First-principles data

A Mg dopant on an Al site (Mg<sub>Al</sub>) in ruthenium monoaluminide in Pm-3m, cubic (rich limits from the elemental reference phases or the onset of spontaneous vacancy formation, neglecting secondary compound phases) was studied in RPBE on r2SCAN geometries (remark: not checked against measurements), where its defect formation energy of dissolved Mg, Ru-rich chemical potentials, bulk Mg reference equals 0.51 eV and its defect formation energy of dissolved Mg, Al-rich chemical potentials, bulk Mg reference equals 1.78 eV. Ru substituting for Rh at the Σ5 (310)[001] symmetric tilt grain boundary in RhAl with the CsCl structure (one impurity atom per 0.84 nm²) was studied in DFT (r2SCAN) (remark: not checked against measurements), where its energy of the solute at its most stable segregation site minus that on a substitutional site in bulk RhAl equals 0.16 eV.